Computed values

* splitting of chemisorbed C2H4 into adsorbed CH2CH and a hydrogen adatom on Si-terminated Mo3Si(110): RPBE//rev-vdW-DF2 (remark: not checked against measurements) reaction energy with each species adsorbed separately 0.29 eV